When PbInBr3 (P21/m) is calculated with r2SCAN+rVV10 shifted to the HSE06 gap, the calculated onset energy in excess of the band gap E_g is 0.05 eV, the optical absorption edge at 10 μm⁻¹ (direct transitions only) is 3.40 eV, the direct optical absorption coefficient α at λ = 589 nm is 0.00 per μm and the ideal solar cell efficiency η (thickness L = 0.5 μm, direct absorption) is 7.5 %.
When Y4MnS7 (Cm) is calculated with r2SCAN shifted to the HSE06 gap, the calculated onset energy in excess of the band gap E_g is 0.79 eV, the optical absorption edge at 10 μm⁻¹ (direct transitions only) is 3.59 eV, the direct optical absorption coefficient α at λ = 589 nm is 0.39 per μm and the ideal solar cell efficiency η (thickness L = 0.5 μm, direct absorption) is 11.5 %.
When Ca3UP4 (P2/c) is calculated with r2SCAN shifted to the HSE06 gap, the calculated onset energy in excess of the band gap E_g is 0.17 eV, the optical absorption edge at 10 μm⁻¹ (direct transitions only) is 1.78 eV, the direct optical absorption coefficient α at λ = 589 nm is 33 per μm and the ideal solar cell efficiency η (thickness L = 0.5 μm, direct absorption) is 26.1 %.
When K2PdC2 (P-3m1) is calculated with r2SCAN shifted to the HSE06 gap, the calculated onset energy in excess of the band gap E_g is 0.03 eV, the optical absorption edge at 10 μm⁻¹ (direct transitions only) is 2.41 eV, the direct optical absorption coefficient α at λ = 589 nm is 0.00 per μm and the ideal solar cell efficiency η (thickness L = 0.5 μm, direct absorption) is 16.2 %.
We ran r2SCAN shifted to the HSE06 gap on wurtz-stannite Ag2CdSiS4 and found that its calculated onset energy in excess of the band gap E_g is 0.44 eV, its optical absorption edge at 10 μm⁻¹ (direct transitions only) is 3.93 eV, its direct optical absorption coefficient α at λ = 589 nm is 0.00 per μm and its ideal solar cell efficiency η (thickness L = 0.5 μm, direct absorption) is 10.3 %.
We ran r2SCAN shifted to the HSE06 gap on AgBi2InS5 (Cmc21) and found that its calculated onset energy in excess of the band gap E_g is 0.54 eV, its optical absorption edge at 10 μm⁻¹ (direct transitions only) is 2.86 eV, its direct optical absorption coefficient α at λ = 589 nm is 0.28 per μm and its ideal solar cell efficiency η (thickness L = 0.5 μm, direct absorption) is 12.7 %.
We ran r2SCAN+rVV10 shifted to the HSE06 gap on BaAg2SiSe3S (P1) and found that its calculated onset energy in excess of the band gap E_g is 1.34 eV, its optical absorption edge at 10 μm⁻¹ (direct transitions only) is 3.29 eV, its direct optical absorption coefficient α at λ = 589 nm is 0.19 per μm and its ideal solar cell efficiency η (thickness L = 0.5 μm, direct absorption) is 7.1 %.
We ran r2SCAN+rVV10 shifted to the HSE06 gap on C18H6F10 (P-1) and found that its calculated onset energy in excess of the band gap E_g is 0.01 eV, its optical absorption edge at 10 μm⁻¹ (direct transitions only) is 2.35 eV, its direct optical absorption coefficient α at λ = 589 nm is 0.00 per μm and its ideal solar cell efficiency η (thickness L = 0.5 μm, direct absorption) is 15.1 %.
When RaCoOsO6 (P312) is calculated with r2SCAN+U shifted to the HSE06 gap, the calculated onset energy in excess of the band gap E_g is 0.13 eV, the optical absorption edge at 10 μm⁻¹ (direct transitions only) is 2.79 eV, the direct optical absorption coefficient α at λ = 589 nm is 2.8 per μm and the ideal solar cell efficiency η (thickness L = 0.5 μm, direct absorption) is 19.7 %.
When LiBiIn2O6 (R3) is calculated with r2SCAN shifted to the HSE06 gap, the calculated onset energy in excess of the band gap E_g is 0.39 eV, the optical absorption edge at 10 μm⁻¹ (direct transitions only) is 3.43 eV, the direct optical absorption coefficient α at λ = 589 nm is 0.00 per μm and the ideal solar cell efficiency η (thickness L = 0.5 μm, direct absorption) is 7.2 %.
We ran r2SCAN+rVV10 shifted to the HSE06 gap on K3PmSb2Te6 (C2/m) (remark: 4f levels left out) and found that its calculated onset energy in excess of the band gap E_g is 0.16 eV, its optical absorption edge at 10 μm⁻¹ (direct transitions only) is 2.15 eV, its direct optical absorption coefficient α at λ = 589 nm is 0.00 per μm and its ideal solar cell efficiency η (thickness L = 0.5 μm, direct absorption) is 18.2 %.
We ran r2SCAN shifted to the HSE06 gap on Na3MnRh3S8 (R-3m) and found that its calculated onset energy in excess of the band gap E_g is 0.10 eV, its optical absorption edge at 10 μm⁻¹ (direct transitions only) is 1.86 eV, its direct optical absorption coefficient α at λ = 589 nm is 16 per μm and its ideal solar cell efficiency η (thickness L = 0.5 μm, direct absorption) is 30.2 %.